Formula  Symmetry  System  Theory  Lowest optical phonon frequency at Γ (imaginary shown as negative) [cm-1]
Rh-Pt-Zn compound RhPt2Zn  Cmmm  biaxial ε_∥ = -4.5%, (001) plane  rev-vdW-DF2  65.29
cubic Y2O3  Ia-3  -  LC-ωPBE+SOC  114.7
Mg3HgS4  Cmmm  +3.6% shear strain between [100] and [010]  HISS  61.15
Nb-Cu-Au-Zn compound Nb3CuAu2Zn6  Cmmm  ε_[010] = -1.2%, uniaxial  r²SCAN  48.38
Ta-W-Au compound TaWAu8  Cmmm  -  r²SCAN  40.98
Au6Sb3Te2Se  Cm  -  GGA-PBEsol  42.18
V-Mo-Al compound V2MoAl  Ama2  -  PET-MAD-S 1.6 (machine-learned potential)  138.7
MgB2SeS3  Cm  +1.5% biaxial strain in the (100) plane  r²SCAN  91.49
Ba3SnS4  Pmm2  -  HSE12s+SOC  15.87
BaSr4N2Se2  C2/m  -  HSE  24.70
1T-platinum disulfide  P-3m1  applied [1-100]–[0001] shear of +2.25%  rVV10  273.8
Ag-Ta-Pt compound AgTaPt2  Pmm2  -  EAM (force field)  27.72